Simulation summary

With r²SCAN+rVV10, we obtain for a surface Mo atom (bonded to 10 Mo, and to C of the adsorbate; level with the adsorbate-free surface's top heavy atom; one of 2 alike) beside the adsorbed product of the step Co(C5H5)(CO)* → Co(C5H5)* + CO* (earlier: CoCp(CO)2 dissociates at its bond to CO) on bare Mo(110) (coverage 0.89 per nm²) (remark: the product may have lower forms) a Mo-Mo bond length (min) of 2.67 Å, a max. Mo-Mo bond distance of 3.12 Å and a substrate–adsorbate bond distance d(Mo–C) of 1.95 Å.